DFT results

compound & symmetry & method & lowest Γ-point phonon frequency excluding acoustic modes (imaginary reported as negative) [1/cm] \\
\hline
tetragonal CuO & #131 & r2SCAN & 177.3 \\